{"compound": "CaF2", "space_group": "Fm-3m", "system": "O on F's site, charge -1, atom: Ca with 1 O at 2.22 Å and 7 F at 2.38 to 2.49 Å, 2.2 Å from the defect", "method": "PBEsol ΔSCF on r²SCAN geometries", "remark": "such values missed their lab check, which had only other elements", "Ca 2p BE shift vs. pristine crystal [eV]": -1.46}